Calculated properties

one Sc atom on free-standing monolayer h-BN with a six-atom hole (one ring)
functional: r2SCAN+rVV10
remark: this method missed its lab check
E_sheet + E_free atom − E_sheet+atom at the most stable site: 7.32 eV
adsorption energy at the most stable site relative to bulk Sc, negative if more stable than the bulk: -3.12 eV
energy of the most strongly bound site measured from the adatom state on the pristine sheet: -6.67 eV

formation of [Cd(C3H4N2)(H2O)5]²⁺ from [Cd(H2O)7]²⁺ and C3H4N2 with release of 2 H2O in aqueous solution, ligand, in any protonation state: imidazole
functional: r2SCAN-D4/SMD//B3LYP-D4 with no outer waters
remark: the same calculation in ωB97M-V/SMD missed its lab check; the method's mean absolute error on like measurements is 8.8 log units
log stability constant (log₁₀ K) at 25 °C: 4.0

H/Si(111) at a coverage of one H on each first-layer Si, reaction Si-H* + AlMe3 → Si-AlMe2* + CH4 (ligand exchange on a hydrogen-ended surface), cell area 1.15 nm²
functional: transition-state theory on rev-vdW-DF2//r2SCAN+rVV10
remark: not checked against measurements
log_10 k(300 °C) for barrier crossing by the adsorbed reactant (k in s⁻¹): 3.4
log_10 k(400 °C) for barrier crossing by the adsorbed reactant (k in s⁻¹): 4.6

bare Mo(110) surface, reaction MoO2(acac)2 → C10H13MoO6* + H* (by C-H scission; MoO2(acac)2 = bis(acetylacetonato)dioxomolybdenum) at a full inhibitor layer of acetic acid (bound by AcOH → C2H3O* + O* + ½ H2; 3.9 per nm²), surface cell area 1.54 nm²
functional: rev-vdW-DF2//r2SCAN+rVV10
remark: not checked against measurements
apparent barrier (transition state vs. separated reactants): 0.86 eV
activation energy from the adsorbed state: 3.16 eV
inhibitor-induced shift in transition-state energy (inhibited minus uninhibited surface, each at its best site): 6.69 eV
energy change of reaction from isolated reactants to adsorbed products: 0.37 eV

planar-constrained hexagonal h-AlN with 16.7% of the cations replaced by Mg and 8.33% by Ta, epitaxial constraint: wurtzite-phase (0001), biaxial strain -1%, single quasirandom configuration, Al36Mg8Ta4N48
functional: r2SCAN+rVV10
effective coordination number of nitrogen: 3.5
mean interatomic distance from N to its bonded neighbors: 1.843 Å

Ni diffusion along the Σ5 (210)[001] symmetric tilt grain boundary in fcc Al
functional: GGA-PBEsol
remark: the same calculation in r2SCAN missed its lab check
migration energy of the substitutional nickel–aluminum vacancy complex along [001]: 0.89 eV
migration energy of the substitutional nickel–aluminum vacancy complex along [1-20]: 1.02 eV
migration energy of the Ni interstitial or interstitialcy along [001]: 1.07 eV
migration energy of the Ni interstitial or interstitialcy along [1-20]: 1.15 eV

the Hf vacancy on Si-terminated C49 HfSi2(021), ideal cut
functional: r²SCAN
remark: this method missed its lab check on pure metals' adatoms; its lowest form is Si vacancy plus Hf vacancy plus Si adatom; a lower path may exist; a lower form of the defect may exist; another, rearranged cut of this plane is lower; this ideal face wouldn't be stable in equilibrium
diffusion barrier across [100] measured from the lowest-energy metastable state on the pathway: 3.34 eV
energy of the saddle point for diffusion perpendicular to [100] with respect to the unreconstructed defect: 3.21 eV

isolated neutral In–Lu diatomic system, lowest potential curve found, separated-atom asymptote set to zero
functional: scalar-relativistic ωB97M-V
remark: not checked against measurements
interaction energy at a separation of 0.4 Å: 7787.3 eV
interaction energy at a separation of 0.45 Å: 5368.3 eV
interaction energy at a separation of 0.5 Å: 3783.4 eV
interaction energy at a separation of 0.6 Å: 2033.8 eV
interaction energy at a separation of 0.7 Å: 1161.7 eV
interaction energy at a separation of 0.8 Å: 680.4 eV

α-Al2O3, Fe_{i} defect, charge -1, spin 1/2, about C1 symmetry, nucleus: Al with 6 O at 1.73 to 2.02 Å, 4.49 Å from the atom with the most spin
functional: r2SCAN on HSE06 geometries
remark: this charge is never the stable one; the isotropic part lacks core polarization
²⁷Al isotropic hyperfine coupling constant: -16.6 MHz
axial hyperfine coupling constant b of ²⁷Al with A∥ = a + 2b: -0.47 MHz

Al(C2H5)3* dissociation to Al(C2H5)2* + C2H5* on Ni-precovered NiAl(110) (Al/Ni termination, 22.4 Ni adatoms nm⁻²), supercell area of 0.94 nm²
functional: r2SCAN+rVV10//rev-vdW-DF2
remark: the same calculation in rev-vdW-DF2 missed its lab check on clean surfaces' barriers; the surface itself rearranges; may include the slab's own magnetism; the program warned about an electronic state; the layer rearranges into a lower form than its reference; no saddle was found on the path; a reactant or product has no intact minimum; further bonds break past the saddle
top of the proposed energy profile, with the gas-phase reactant as the zero of energy: -3.03 eV
change in peak energy of the proposed reaction pathway from the clean surface, both referenced to the gas phase: -1.85 eV

β-Ga2O3, Pt_{i} defect
functional: r²SCAN
remark: the spin is unsure; a lower state may be missing
unpaired-electron count n_unp at a net charge of +5: 1
unpaired-electron count n_unp at a net charge of +4: 0.0
unpaired-electron count n_unp at a net charge of +2: 0.0
unpaired-electron count n_unp at a net charge of 0: 0.0

4H-SiC in P63mc, C on Si's site next to Si on C's site, 4H polytype, charge 0, Cs symmetry, atom: the defect's C, with 3 C and 1 Si as neighbours
functional: r²SCAN
largest principal self-force constant with all other atoms frozen: 33.5 eV/Å²
middle eigenvalue of the on-site force-constant matrix with all other atoms held fixed: 18.6 eV/Å²
minimum principal value of the onsite force-constant tensor Φii (all other atoms clamped): 17.9 eV/Å²